Computed values

Q: What does LDA give for polar orthorhombic (space group No. 29) HfO$_2$ with La on 6.25% of cation sites, compensating V_O on 1.56% and uncompensated V_O on 1.56% of O sites (stress-free, one quasi-random Hf30La2O62 cell, uniform polarization reversal with oxygen crossing the cation planes, through Pbcm) (remark: not checked against measurements; an electronic state is unsure; a structure wasn't relaxed in its final electronic state; sensitive to the k-mesh or electronic state)?
A: The switching barrier is 139.2 meV per formula unit and the energy of the reversed state relative to the start, with the dopants left in place is -0.4 meV per formula unit.

Task: estimate the LDA result for (Zn, Ti)-codoped w-Al$_{0.67}$Sc$_{0.33}$N with Zn on 8.33% and Ti on 8.33% of cation sites (stress-free, one quasi-random Al24Sc16Ti4Zn4N48 cell, uniform polarization reversal through the layered hexagonal structure) (remark: not checked against measurements).
Answer: switching barrier 13.5 meV per formula unit, energy of the reversed state relative to the start, with the dopants left in place 8.9 meV per formula unit and spontaneous polarization (half the charge switched along c) 88.3 μC/cm²

Task: estimate the PBEsol result for La,Ta-codoped polar orthorhombic HfO$_2$ (Pca2₁) with 6.25% La and 6.25% Ta on the cation sites ((001) film at 0% biaxial strain, one quasi-random Hf28La2Ta2O64 cell, uniform polarization reversal with oxygen crossing the cation planes, through Pbcm) (remark: not checked against measurements).
Answer: switching barrier 155.6 meV per formula unit, energy of the reversed state relative to the start, with the dopants left in place 0.0 meV per formula unit and spontaneous polarization (half the charge switched along c) 68.7 μC/cm²

Q: What does r²SCAN+rVV10 give for polar orthorhombic (Pca21) Hf0.5Zr0.5O2 with La on 6.25% of the cation sites and Ta on 6.25% of the cation sites ((001) film at +2% biaxial strain, one quasi-random Hf14Zr14La2Ta2O64 cell, uniform polarization reversal with the polar and spacer layers swapping roles) (remark: not checked against measurements; the path passes a structure below both polar states)?
A: The switching barrier is 11.3 meV per formula unit.